| Compound | Space group | Method | Result |
|---|---|---|---|
| KV3Sb5 | P6/mmm | r2SCAN+rVV10 | V/N 25.8 Å³ per atom |
| LiCo6Ge6 | P6/mmm | DFT-r2SCAN | lithium electric field gradient (V_zz) -0.02 ×10²¹ V/m²; cobalt electric field gradient (V_zz) 3.14 ×10²¹ V/m²; EFG asymmetry (Co) 0.36; abs(C_Q) for Co 31.9 MHz; highest NQR transition frequency for Co 6.74 MHz |
| Ti4BiN | Cmcm | DFT-r2SCAN | net spin moment 0.00 Bohr magnetons per atom |
| La2SbS5Br | Pnma | r2SCAN shifted to the HSE06 gap | calculated offset of the absorption onset above the band gap 0.08 eV; direct optical absorption onset E_onset at 10 μm⁻¹ 2.24 eV; α_direct at λ = 589 nm 0.00 per μm; η_max of an ideal 0.5 μm thick solar cell (direct transitions only) 18.4 % |